DFT (r2SCAN) gives As on the O site in monoclinic ZrO$_{2}$ (3-fold Zr-coordinated O site, mean distance 2.09 Å, total magnetic moment 1 μB for q = +2 and 0 μB for q = +1) (remark: it has rearranged away from the named sites; one charge is never the lowest (negative U); other motions may carry the capture; the host also self-traps holes; such barriers missed their lab check, and real ones can be far lower) a Marcus barrier for valence-band hole capture by the +1 charge state of 0.38 eV.

DD-r2SCAN predicts that Os on the Ti site in rutile TiO$_{2}$ (P4$_{2}$/mnm) (total spin moment of 2 μB in the +2 charge state and 3 μB in the +1 charge state) (remark: depends on the cell's size; the host also self-traps holes; such barriers missed their lab check, and real ones can be far lower) has a Marcus barrier for valence-band hole capture by the +1 charge state of 0.07 eV.

DFT (r2SCAN) predicts that Rh on the Hf site in HfZrO$_{4}$ (Pc) (total spin moment of 1 μB in the 0 charge state and 0 μB in the -1 charge state) (remark: the host also self-traps holes; such barriers missed their lab check, and real ones can be far lower) has a Marcus barrier for valence-band hole capture by the -1 charge state of 0.11 eV.

DFT (r2SCAN) predicts that Fe on the Ga site neighboring a vacant Ga site in GaN (total spin moment of 5 μB in the -1 charge state and 6 μB in the -2 charge state) (remark: may be a broken-symmetry spin state; the spin is unsure; a lower electronic state was found; such barriers missed their lab check, and real ones can be far lower) has a Marcus barrier for valence-band hole capture by the -2 charge state of 0.81 eV.

hybrid DFT (HSE06) gives Hf on Ga's site next to a vacancy of Ga in beta-Ga2O3 (C2/m) (on the Ga site with 4 O neighbours at a mean 1.84 Å and the Ga site with 4 O neighbours at a mean 1.84 Å, net spin 2 μB at charge +2 and 1 μB at charge +1) (remark: one charge is never the lowest (negative U); the pair isn't bound at some charges; the carrier changes its orbital on the way; one vibration describes it poorly; such barriers missed their lab check, and real ones can be far lower) a non-radiative electron-capture barrier by Marcus theory, starting from charge state +2 of 0.12 eV.

hybrid DFT (HSE06) gives Sc on Hf's site next to interstitial Cu in monoclinic HfO2 (P21/c) (net spin 1 μB at charge +1 and 0 μB at charge 0) (remark: the host also self-traps holes; such barriers missed their lab check, and real ones can be far lower) a Marcus barrier for valence-band hole capture by the 0 charge state of 0.27 eV.

DD-r2SCAN predicts that Tc on the Si site in beta-Si$_{3}$N$_{4}$ (P6$_{3}$/m) (total spin moment of 1 μB in the 0 charge state and 0 μB in the -1 charge state) (remark: such barriers missed their lab check, and real ones can be far lower) has a non-radiative electron-capture barrier by Marcus theory, starting from charge state 0 of 2.43 eV.

DD-r2SCAN predicts that Al on the Zn site neighboring Li on the Zn site in monoclinic InGaZnO$_{4}$ (P2/m) (ordered cation arrangement, net magnetization 1 μB (q = +1), 0 μB (q = 0)) (remark: from an extrapolated curve; such barriers missed their lab check, and real ones can be far lower) has a non-radiative electron-capture barrier by Marcus theory, starting from charge state +1 of 0.49 eV, a classical hole-capture energy barrier from the crossing of the configuration-coordinate curves, initial charge 0 of 0.06 eV and a Marcus barrier for valence-band hole capture by the 0 charge state of 0.05 eV.